First-principles data

Within harmonic transition-state theory on optB88-vdW//rev-vdW-DF2, the reaction Rh(EtCp)(CO)2* + O* → Rh(CO)2* + cyclo[C(CH2CH3)(O)CHCHCHCH]* on Rh(111) (remark: the same calculation in rev-vdW-DF2 missed its lab check on barriers; a ligand is bound by another atom than usual; the saddle is only one stage's, and another may be higher; DFT didn't follow the whole path) is found to have a base-10 logarithm of the per-site reverse rate constant in s⁻¹ at 300 °C and unit coverages of 0.5.

the reaction Al(EtCp)Cl2* → AlCl2* + (EtCp)* on Al-terminated NiAl(100) was studied in harmonic transition-state theory on r²SCAN+rVV10//rev-vdW-DF2 (remark: the same calculation in rev-vdW-DF2 missed its lab check on barriers), where its base-10 logarithm of the per-site reverse rate constant in s⁻¹ at 300 °C and unit coverages equals 8.8 and its log₁₀ of the surface reaction probability per collision from the gas phase at 300 °C equals 0.0.

Within harmonic transition-state theory on optB88-vdW//rev-vdW-DF2, NH3* → NH2* + H* on acac-precovered Mo(110) (2.3 acac/nm²) (1.75 nm² cell, acac: acetylacetonate) (remark: the same calculation in rev-vdW-DF2 missed its lab check on clean surfaces' barriers; the layer rearranges into a lower form than its reference; the layer has a lower arrangement that the search missed) is found to have a base-10 logarithm of the per-site reverse rate constant in s⁻¹ at 300 °C and unit coverages of 0.1.

IrH(PF3)4* dissociation into IrH(PF3)3* and PF3* on P-precovered Ir(111) (5.0 P/nm²) (periodic surface cell of 1.61 square nanometres) was studied in harmonic transition-state theory on r²SCAN+rVV10//rev-vdW-DF2 (remark: the same calculation in rev-vdW-DF2 missed its lab check on clean surfaces' barriers; the surface itself rearranges; the layer rearranges into a higher form than its reference, and a lower one may exist), where its base-10 logarithm of the per-site reverse rate constant in s⁻¹ at 300 °C and unit coverages equals -7.1.